Task: estimate the DD-RSH-CAM result for sodium at an interstitial site (Na_i) in cubic MgZn7Se8 (F-43m) (an ordered alloy).
Answer: distance from the Na atom to its nearest neighbour, Zn (charge +1) 2.70 Å